{"compound": "trigonal Mn2 Ni1 O8", "space_group": "#147", "method": "rVV10", "electron effective mass [m_e]": 2.28}